Computed values

tetragonal MnIr(101)/orthorhombic YAlO₃(110) interface, coincidence cell 3; r²SCAN+rVV10; shortest distance across 1.96 Å; interface dipole 1.56 eV
P2/c ZnWO4(010) on P2/c NiWO4(010); r²SCAN+rVV10 with HSE06 band edges; valence offset (film less substrate) -0.736 eV; conduction offset (film less substrate) -0.275 eV
tetragonal SmSF(001)/tetragonal ZrO₂(001) interface; r²SCAN+rVV10; work of separation 1.18 J/m²; shortest distance across 2.27 Å; interface dipole 0.358 eV
trigonal CaMg₂Bi₂(101̄1) on top of trigonal SrMg₂Bi₂(101̄1); r²SCAN+rVV10 with HSE06 band edges; valence offset (film less substrate) 0.165 eV; conduction offset (film less substrate) 0.170 eV
cubic CsF(100) on top of trigonal Ba₅Ta₄O₁₅(0001); r²SCAN+rVV10 with HSE06 band edges; valence offset (film less substrate) -1.56 eV; conduction offset (film less substrate) 1.44 eV
cubic Fe(110)/cubic CaO(100) interface, coincidence cell 2; r²SCAN+rVV10 (remark: this method failed a lab check: work of separation); work of separation 1.00 J/m²
cubic Al(100)/cubic BeSe(110) interface; r²SCAN+rVV10 (remark: this method failed a lab check: work of separation); work of separation 0.332 J/m²
cubic CaF₂(111)/GaSe(0001) [P6₃/mmc] interface, coincidence cell 2; r²SCAN+rVV10; work of separation 0.205 J/m²; shortest distance across 3.09 Å; interface dipole 0.154 eV